Computed values

At the ωB97M-V//ωB97X-D3(BJ) level, gaseous MoO2Cl2(thf) (name: dichlorodioxo(tetrahydrofuran)molybdenum) (remark: not checked against measurements) shows an IP_vert of 10.75 eV, an AIE (cation is a loosely bound fragment complex) of 9.38 eV, an EA_vert of 1.36 eV, an adiabatic electron affinity (anion is a weakly bound complex of fragments) of 2.54 eV and a vertical detachment energy of the anion (weakly bound fragments) of 3.54 eV. According to DFT-r2SCAN, the V_Nb–Cl complex in tetragonal Nb4N3 (space group #139) (minimum-energy V_Nb site, local environment of Cl: 5 Nb, 8 N) has a Cl vibrational energy ħω (lowest of three modes, frozen host lattice) of 21 meV, a ħω_2 of Cl in the frozen host (ω1 ≤ ω2 ≤ ω3) of 40 meV and a vibrational quantum hν of Cl in a rigid host (stiffest of three modes) of 40 meV. At the rev-vdW-DF2 level, the reaction Ni(dmap)2* → Ni(CH3N(CH3)CHCH(CH3)O)(dmap)* + H* on Ni/Si-terminated NiSi(111) (dmap: 1-dimethylamino-2-propoxide) (remark: this method puts whole depositions too far uphill) shows a ΔE_rxn (species adsorbed separately) of 0.35 eV. At the optB88-vdW on rev-vdW-DF2 geometries level, an ordered monolayer of the phosphonic acid C6H7O3P (R-PO(OH)2 → RPO3H* + H*, R = phenyl, H* on a surface anion) on clean AlN(10-10) surface (Γ = 4.32 molecules nm⁻², 2/cell) (remark: this kind of calculation missed its lab check; such changes were mostly too negative; protons moved, so the layer isn't quite the equation's product; the molecules pull a cation off the surface, and may etch it) shows a ΔΦ (vacuum level shift, no band bending) of -0.31 eV. According to rev-vdW-DF2//r2SCAN+rVV10, the ligand transfer F* + WCl6 → Cl* + WFCl5, which hands Cl to a top Hf atom (originally bonded to 6 F) on HfF4(100) (1.52 nm² cell) (remark: not checked against measurements) has an E_ads before reaction (negative = bound) of -0.63 eV, an energy of reaction between the separated reactants and the separated products of 0.05 eV, a ΔE from separated reactants to adsorbed products, prior to desorption of -0.56 eV and a reaction energy of the product desorption step of 0.61 eV. According to HSE06 (relaxed in HSE06) + transition-state theory with r2SCAN prefactors, V_O in a-In-Ga-Zn-O (In:Ga:Zn = 10:1:1) (N = 177 atoms, sample 7) (remark: a learned potential made the glass; not checked against measurements; corrected for the glass's own relaxation) has a log10 D (cm²/s) at 200 °C, EF at the CBM, with trapping in charge state 0 of -14.2. At the DFT-HSE06 level, a near-interface H interstitial at coherently strained In0.5Ga0.5P on GaAs(001) (4.2 Å inside GaAs from interface 1, neighbours 1 As + 1 Ga (charge +1) and 1 Ga (charge -1)) (remark: one site in one model; this method missed its lab check) shows an effective electron correlation energy, U_eff, of the defect in charge state 0 of -0.81 eV. According to RPBE on r2SCAN+rVV10 geometries, a shorted capacitor of polar (Pca21) Hf0.5Zr0.5O2 (001) between Ta-ended TaN(111) electrodes (8 cation planes thick, ordered alloy, rock-salt TaN strained to fit the film, abrupt single-domain model, polarization counted from cubic fluorite, with 1/2 O added for each outermost cation at its top interface) (remark: not checked against measurements; an electrode reconstructed; such voltages were far off in lab checks, mostly with the wrong sign) has a built-in voltage Vbi (top minus bottom electron barrier, D = 0) of -0.41 V. According to transition-state theory on rev-vdW-DF2//r2SCAN+rVV10, the reaction O-WCl4* + N2H4 → O-WCl3(NHNH2)* + HCl (co-reactant's ligand exchange; following O-H* + WCl5 → O-WCl4* + HCl; the grafted W is bonded to one O and one OH of the surface) on hydroxylated (101) surface of α-cristobalite SiO2, 4.9 OH nm⁻², all single silanols (cell cross-section 1.63 nm² parallel to the surface) (remark: r2SCAN+rVV10 missed its lab check on barriers; the products lie above the transition state; the saddle may be that of another motion) has a base-10 logarithm of the rate constant (s⁻¹) at 100 °C, with the adsorbed state as the initial state of -2.8, a base-10 logarithm of the rate constant (s⁻¹) at 200 °C, with the adsorbed state as the initial state of 0.5, a base-10 logarithm of the rate constant (s⁻¹) at 300 °C, with the adsorbed state as the initial state of 2.7 and a base-10 logarithm of the rate constant (s⁻¹) at 400 °C, with the adsorbed state as the initial state of 4.2. According to RPBE at r2SCAN's lattice, a Vac_B-Si_B pair in c-boron nitride (Cs-symmetric defect, net charge 0) has an average distance between the defect Si atom and 2 neighboring N atoms of 1.668 Å. According to HSE06 on r2SCAN geometries, an O atom (bonded to 1 In, 1 Ga and 2 Zn; 2.76 Å from the defect) at an O vacancy (charge 0; the missing O was bonded to 2 In and 1 Zn; nearest metals Zn at 1.3 Å, In at 2.1 Å, In at 2.2 Å, Ga at 2.9 Å and Ga at 3.0 Å) in amorphous In-Ga-Zn oxide (In:Ga:Zn = 2:1:3) (remark: such values missed their lab check; a learned potential made the glass; the sign means little, as η is near 1) has a C_Q (e²qQ/h) of ¹⁷O of 4.45 MHz. At the rev-vdW-DF2//r2SCAN+rVV10 level, the reaction Al(OiPr)* + 2 F* → AlF2(OiPr)(g) at the added Al atom (originally bonded to 5 F) on α-AlF3(01-12) plus one AlF3 unit (simulation cell with a 1.92 nm² cross-section parallel to the surface) (remark: not checked against measurements) shows an E_des of the etch product of 3.44 eV. According to collision-limit rate theory on PBE0-D3(BJ)//ωB97X-D3(BJ), the oxidative addition reaction Ni(CO)3 + SiHCl3 → NiH(SiCl3)(CO)3 in the gas phase (remark: the same calculation in ωB97M-V missed its lab check on rates; no saddle was found, and the real rate may be far lower; may be far slower at low pressure; the bond is only partly broken in the product) has an upper bound on log10 k_HPL at 100 °C (k in cm³/molecule/s) of -10.9, an upper bound on log10 k_HPL at 200 °C (k in cm³/molecule/s) of -11.6, an upper bound on log10 k_HPL at 300 °C (k in cm³/molecule/s) of -12.1 and an upper bound on log10 k_HPL at 400 °C (k in cm³/molecule/s) of -12.4. At the RPBE//r2SCAN+rVV10 level, the reaction SiH4(g) → SiH3* + H* (dissociative adsorption) at two atoms of one trimer (bare As and bare As) on clean InAs(111)B-(2×2) surface (cell cross-section 1.92 nm² parallel to the surface) (remark: not checked against measurements; other bonds change too) shows a reaction energy relative to the separated reactants of 1.46 eV. According to DFT-r2SCAN, substitutional Co on a Si site at the C54 TiSi2(001)/Ti-terminated TiN(111) coincidence interface (substituting at Si site lying 1.2 Å from the interface plane, 1 solute per 1.38 nm² of interface area, 7:19 surface unit-cell matching, 4.2° relative rotation, TiN strains -3.1% and -3.6%, a ≤ b ≤ c axis order) (remark: not checked against measurements; an idealized interface, with no sites tried inside the TiN; may depend strongly on the coverage; the host has moments that may be an artifact; the interface was relaxed in a higher electronic state) has an E_seg vs. substitutional solute in bulk TiSi2 (E_seg < 0: segregation favored) of -0.99 eV. At the r2SCAN+rVV10 level, the reaction Y* + 3 F* + 2 PMe3(g) → Y vacancy + YF3(PMe3)2(g) at a top Y atom (originally bonded to 8 F) on YF3(010) (1.66 nm² cell) (remark: not checked against measurements) shows a ΔE_rxn per atom removed (overall reaction) of 4.43 eV. At the HSE06 on r2SCAN geometries level, an Co atom dissolved interstitially in amorphous TeO2 (defect charge -1, EF at mid-gap, mean over cells (lowest-energy site in each)) (remark: not checked against measurements; a learned potential made the glass; charge or spin leaves the guest in some cells; an electronic state is unsure) shows a solution energy relative to a free Co atom of -2.96 eV. At the DFT-HSE06 level, the C_O defect in hexagonal lanthanum oxide (μ_tot(q = +1) = 1 μB, μ_tot(q = 0) = 2 μB, q = 0 in a metastable atomic configuration) (remark: one charge is never the lowest (negative U); from an extrapolated curve; such barriers missed their lab check, and real ones can be far lower) shows a classical thermal barrier for electron capture from the 1D configuration-coordinate model, starting charge state +1 of 0.02 eV and a Marcus barrier for electron capture in charge state +1 of 0.02 eV. At the PBEsol on r2SCAN geometries level, the Sn_i defect in cubic RuSi (ruthenium monosilicide) (space group #221) (remark: not checked against measurements; it pushes an atom of Si off its site) shows a solution energy of Sn relative to bulk Sn of 8.33 eV. According to rev-vdW-DF2, the elementary step Si2Cl6* → SiCl2SiCl3* + Cl* on the Si termination of C54-TiSi2(111) at 8.8 nm⁻² Si precoverage (1.36 nm² of surface per periodic cell) (remark: DFT didn't follow the whole path) has a Si–Cl distance in the transition state, breaking bond of 2.19 Å, a magnitude of the imaginary vibrational wavenumber at the saddle point, slab kept rigid of 36 1/cm, a transition-state net Bader charge of the adsorbate of -0.42 e and a ΔE_ZPE‡ for the forward reaction of -0.02 eV. At the DFT-HSE06 level, Ag on Ga's site in β-Ga2O3 (space group C2/m) (charge 0, spin 1, on the Ga site with 6 O at a mean 2.00 Å, about Cs symmetry, nucleus: O with 3 Ga at 1.87 to 2.08 Å and 1 Ag at 2.12 Å, 2.12 Å from the atom with the most spin) shows a ¹⁷O A_iso of -31.2 MHz, an anisotropic part b of the ¹⁷O hyperfine interaction (A∥ = a_iso + 2b) of -16.3 MHz, a quadrupolar coupling constant χ of oxygen-17 of 2.06 MHz, a nuclear quadrupole coupling asymmetry η of 0.74, an atomic spin population (Voronoi partitioning) of 0.185 electrons and a spin-up minus spin-down s occupation in the atom's PAW sphere of 0.009 electrons. According to r2SCAN+rVV10, a 2-atom Zn cluster on TiN(111) terminated by a complete F layer at the positions of the next N layer (lowest-energy flat-lying configuration) (remark: an idealized termination) has a shortest Zn-Zn bond length in the cluster of 2.94 Å, a d_min to surface F of 3.19 Å, a Σq_Bader over the cluster atoms of 0.07 e, a net spin magnetisation of the cluster by Hirshfeld partitioning of 0.0 μB and an energy to detach the cluster from the support with its shape held frozen (positive if bound) of 0.25 eV. At the HISS level, near-interfacial V_O in an amorphous ZrO2/Al2O3 bilayer, both layers amorphous (5.4 Å from interface 1 on the amorphous ZrO2 side) (remark: one site in one model; a lower structure may be missing; the same calculation in HSE06 missed its lab check) shows an ε(+2/0) − E_VBM, a-ZrO2 of 4.72 eV. At the DFT-PBEsol level, the band of the N-H stretch of hydrogen-bonded NH bonded to two Si (one mode per cell) at the reacting site before the step O-H* + SiMe3(NMe2) → O-SiMe3* + HNMe2 on β-Si3N4(0001) with 6.0 OH and 6.0 NH per nm² (1.5 nm² cell) shows a mean length of the bonds involved in the stretch of 1.038 Å. At the G0W0@ωB97X-D3(BJ)//ωB97X-D3(BJ) level, gaseous Zn(OiPr)2 (name: diisopropoxozinc) (remark: not checked against measurements) shows a binding energy of occupied level 2, counted from the highest, with levels of like energy grouped of 10.2 eV, a binding energy of occupied level 3, counted from the highest, with levels of like energy grouped of 10.6 eV, a binding energy of occupied level 4, counted from the highest, with levels of like energy grouped of 12.8 eV, a binding energy of occupied level 5, counted from the highest, with levels of like energy grouped of 12.8 eV, a binding energy of occupied level 6, counted from the highest, with levels of like energy grouped of 13.5 eV and a binding energy of occupied level 7, counted from the highest, with levels of like energy grouped of 13.5 eV. According to ωB97X-D3(BJ), gas-phase Ni(acac)2 + HCOOH ⟶ Ni(HCOO)(acac) + H(acac) (Hacac: acetylacetone (enol), acac: acetylacetonate) has a length of the new hydrogen–oxygen bond in the second reaction product of 1.01 Å and a MBO of the newly formed H–O bond in product 2 of 0.86. At the r2SCAN+rVV10 level, the reaction CH3* → CH2* + H* (decomposition of an adsorbed fragment; the group's H moves to a surface Si atom that is bonded to its site, and its C atom bonds to a surface Si atom that is bonded to its site) at neighbouring atoms of two dimers in one row (Si-CH3 and Si-H) on otherwise clean Si(001)-(2×1) (calculated in a cell of 2.36 square nanometers) (remark: its k-points omit Γ, so the gap may be too wide) shows a position of the slab's highest filled level on the vacuum scale prior to the reaction step of -5.12 eV and a lowest unoccupied eigenvalue of the slab prior to the step (E_vac = 0) of -4.57 eV. At the PBEsol on r2SCAN geometries level, Be diffusion via vacancies in trigonal Ta2C (tantalum hemicarbide) (space group #164) (substituting for Ta, as a complex with a vacant Ta site) (remark: not checked against measurements; activation energies built on it missed their lab check) shows a barrier to migration parallel to the (001) plane of 3.38 eV, an upper bound on the migration barrier for three-dimensional diffusion of 5.10 eV and a peak energy of the highest impurity–vacancy exchange step, measured from the most strongly bound impurity–vacancy pair of 1.54 eV. At the r2SCAN with a full core hole level, an O atom (neighbours Ga at 1.82 Å (which has 4 O), Zn at 1.98 Å (5 O), In at 2.08 Å (5 O)) in amorphous InGaZnO4 of low density (5.24 g/cm³) (defect-free, quenched sample 7, 1 eV broadening, energy scale calibrated to ZnO's measured peak) (remark: such values missed their lab check; a learned potential made the glass) shows an O K-edge onset energy (σ = 0.25 Mb) of 531.53 eV, an O K-edge absorption centroid position in the 528–548 eV window of 538.71 eV, a location of the 1st of 3 maxima in the O K-edge absorption cross-section of 534.9 eV, a hν at the 2nd of 3 O K-edge absorption maxima of 537.4 eV and an E_peak (O K-edge absorption, peak 3 of 3) of 542.7 eV. At the rev-vdW-DF2 level, an ordered monolayer of the carboxylic acid C8H8O2 (R-COOH → RCOO* + ½ H2, R = benzyl) on pristine (110) facet of W (Γ = 4.72 molecules nm⁻², 2/cell) (remark: this kind of calculation missed its lab check; such changes were mostly too negative; a carboxylate has bent over, and binds through its carbon too) shows a ΔΦ of -1.46 eV. According to r2SCAN+rVV10, the removal of one surface atom as TaF5(g) on initially bare cubic TaN(100), after adsorbing 7.8 F per nm² (0.77 nm² cell) (remark: not checked against measurements; an upper bound; r2SCAN+rVV10's magnetism here may be an artefact; the starting surface has a lower form) has an E_removal (easiest site found, any ligands from the surface) of 4.65 eV. At the DD-RSH-CAM level, the Ar_i defect in zircon-type hafnium silicate (remark: the carriers may be the host's own; a lower state may be missing; the guest may have taken a host atom's site; this method missed its lab check) shows a (2+/0) level relative to the valence band maximum of 2.80 eV and a (2+/0) level's depth below the conduction band minimum of 6.09 eV.